Simulation summary

| Compound | Space group | Case | Method | Remark | Result |
|---|---|---|---|---|---|
| intermetallic Ir3Ga | Pm-3m, no. 221 | - | MACE-MPA-0 (machine-learned potential) | - | lowest optical-branch frequency at the BZ center (negative for an imaginary mode) 55.75 1/cm |
| Sb2WO6 | Aea2, no. 41 | under biaxial strain of -2% in the (010) plane | PET-OMat-S (machine-learned potential) | doubtful: it relaxed to a cell whose proportions differ from the given one's by over 8% | energy relative to the unstrained structure 6.196 meV atom⁻¹; mean in-plane normal stress in the tension-positive convention -3.570 GPa |
| GeSi3C4 | P3m1 | -1% biaxial strain in the (0001) plane | HSE06@PBE | - | theoretical minimum direct band gap 4.385 eV |
| AlYSi2O7 | C2, no. 5 | - | DFT (PBE) | - | lowest optical-branch frequency at the BZ center (negative for an imaginary mode) 103.8 1/cm |
| ZB InP | - | shear strain of +1.2% between the [110] and [001] directions | r2SCAN meta-GGA | - | energy relative to the unstrained structure 0.531 meV atom⁻¹; shearing stress 0.550 GPa |
| gallium aluminum arsenide GaAl4As5 | Imm2, no. 44 | - | DFT (PBE) | without LO-TO splitting | highest phonon wavenumber at q = 0 (without LO–TO splitting) 356 1/cm |
| Nb5CN4 | R-3m | at 9 GPa | DFT-LDA | - | DOS near E_F (about ±0.2 eV) 0.416 states/eV per atom |
| KLiTa2O6 | R3 | +1.2% biaxial strain in the (0001) plane | DFT (PBE) | - | V/N 13.1 Å^3/atom |